Simulation summary

At the r2SCAN+rVV10 level, Li3Sb17S27 [P1] shows an E_f of -0.42 eV per atom.